DFT results

Al3CuCo in P3m1, no. 156, (11-20) biaxial strain, ε = +1% by DFT (PBEsol) → a-axis lattice constant 4.064 angstrom, unit-cell parameter c 4.945 angstrom, mass density 4.815 g/cc, mean NN distance 2.423 angstrom, shortest bond length from Al to its first coordination sphere 2.374 angstrom, longest Al bond length in the first coordination shell 3.109 angstrom